Formula & Symmetry & Case & Method & VBM depth below vacuum [eV] \\
\hline
NiS4Zr2 & Cm & (010) slab, 5.5 Å thin film & PBEsol & 4.63 \\